Computed values

the ligand redistribution Ni(CH$_3$)Cl(g) + Al(CH$_3$)$_3$(g) → Ni(CH$_3$)$_2$(g) + Al(CH$_3$)$_2$Cl(g) was studied in transition-state theory with Eckart tunneling on r2SCAN-D4//ωB97X-D3(BJ) (remark: not checked against measurements; overstated, as the saddle lies below the reactants), where its log₁₀ of the second-order rate constant (cm³ molecule⁻¹ s⁻¹) in the infinite-pressure limit at 100 °C equals -9.8, its log₁₀ of the second-order rate constant (cm³ molecule⁻¹ s⁻¹) in the infinite-pressure limit at 200 °C equals -10.6, its log₁₀ of the second-order rate constant (cm³ molecule⁻¹ s⁻¹) in the infinite-pressure limit at 300 °C equals -11.2 and its log₁₀ of the second-order rate constant (cm³ molecule⁻¹ s⁻¹) in the infinite-pressure limit at 400 °C equals -11.6.

Within transition-state theory with Eckart tunneling on r2SCAN-D4//ωB97X-D3(BJ), the ligand redistribution TaI$_5$(g) + BCl$_3$(g) → TaClI$_4$(g) + BCl$_2$I(g) (remark: not checked against measurements) is found to have a log₁₀ of the second-order rate constant (cm³ molecule⁻¹ s⁻¹) in the infinite-pressure limit at 100 °C of -18.5, a log₁₀ of the second-order rate constant (cm³ molecule⁻¹ s⁻¹) in the infinite-pressure limit at 200 °C of -17.7, a log₁₀ of the second-order rate constant (cm³ molecule⁻¹ s⁻¹) in the infinite-pressure limit at 300 °C of -17.2 and a log₁₀ of the second-order rate constant (cm³ molecule⁻¹ s⁻¹) in the infinite-pressure limit at 400 °C of -16.9.

Within transition-state theory with Eckart tunneling on ωB97M-V//ωB97X-D3(BJ), the gas-phase abstraction Ir(Me-amd)(CO)2 + O → Ir(CH3NC(CH3)NCH2)(CO)2 + OH (Me-amd: N,N'-dimethylacetamidinate) (remark: not checked against measurements; in ωB97M-V at 300 °C it's limited by collisions, so only an upper bound; overstated, as the saddle lies below the reactants; the pair may be trapped as a complex) is found to have a log₁₀ of the second-order rate constant (cm³ molecule⁻¹ s⁻¹) in the infinite-pressure limit at 100 °C of -9.2, a log₁₀ of the second-order rate constant (cm³ molecule⁻¹ s⁻¹) in the infinite-pressure limit at 200 °C of -9.2, a log₁₀ of the second-order rate constant (cm³ molecule⁻¹ s⁻¹) in the infinite-pressure limit at 300 °C of -9.3 and a log₁₀ of the second-order rate constant (cm³ molecule⁻¹ s⁻¹) in the infinite-pressure limit at 400 °C of -9.5.

Within transition-state theory with Eckart tunneling on PBE0-D3(BJ)//ωB97X-D3(BJ), the vapor-phase ligand metathesis of IrCl3 with SiH2I2 giving IrCl2I and SiH2ClI (remark: not checked against measurements; overstated, as the saddle lies below the reactants; strong spin-orbit coupling is left out) is found to have a log₁₀ of the second-order rate constant (cm³ molecule⁻¹ s⁻¹) in the infinite-pressure limit at 100 °C of -9.8, a log₁₀ of the second-order rate constant (cm³ molecule⁻¹ s⁻¹) in the infinite-pressure limit at 200 °C of -10.1, a log₁₀ of the second-order rate constant (cm³ molecule⁻¹ s⁻¹) in the infinite-pressure limit at 300 °C of -10.9 and a log₁₀ of the second-order rate constant (cm³ molecule⁻¹ s⁻¹) in the infinite-pressure limit at 400 °C of -11.5.